FeNbRu2 (space group Fm-3m), neutral missing Ru atom (v_Ru), 32-atom supercell, referenced to the pure elements by r2SCAN meta-GGA → E_form 2.1 eV
As2BaNa4 (space group R-3m), neutral missing As atom (v_As), 28 atoms per supercell by r2SCAN meta-GGA → average displacement of first-nearest-neighbor atoms away from the defect site 0.067 Å, maximum change in position of a host atom 0.300 Å
La2SbTe3 (space group P4/nmm) by DFT (PBEsol) → formation enthalpy -1.4 eV atom⁻¹
BGaMo2 (space group P63/mmc), (11-20) surface plane, 7.7 Å thin film by DFT-LDA → vacuum work function 4.2 eV
stibnite S3Sb2 (space group Pnma), Pt atom occupying a Sb lattice site (Pt_Sb) (3-fold site), site fraction 1/16 by HSE06 hybrid DFT → theoretical largest energy gap near the Fermi level 1.439 eV, theoretical gap between the highest occupied and lowest unoccupied levels 0.000 eV; vs experiment: undoped S3Sb2 (Pnma): band gap = 1.7 eV (0 K)
NiRh4 (space group I4/mmm), (1 0 1) surface plane, 7.9 Å thin film by r2SCAN meta-GGA → density of states within about 0.2 eV of the Fermi energy 1.705 states/eV per atom
Y5RhAu4 (space group P4/mmm), neutral Y-on-Au antisite (8-fold site), 40-atom cell by BLYP → density of states within about 0.4 eV of the Fermi energy 0.785 states/eV per atom
BFe2Mn (space group I-4) by DFT (PBEsol) → density of states within about 0.4 eV of the Fermi energy 1.167 states/eV per atom, spin polarization P close to the Fermi level -2.81 %, max. atomic spin moment ms 1.121 μB
MoTe2 (space group P-6m2), two-dimensional structure, 1L by HSE06 hybrid DFT → conduction-band effective mass 0.46 m0
Rh3Sn (space group P63/mmc), (10-10) surface, 9.6 Å film by r2SCAN meta-GGA → density of states within about 0.2 eV of the Fermi energy 0.804 states/eV per atom
Al7Ba2Zn (space group P-4m2), neutral missing Ba atom (v_Ba), 40-atom supercell, referenced to the pure elements by r2SCAN meta-GGA (remark: doubtful) → E_form 3.6 eV
Au2CaGaGe (space group P4/nmm), (1 0 0) surface plane, 8.6 Å thin film by DFT (PBEsol) → vacuum work function 3.9 eV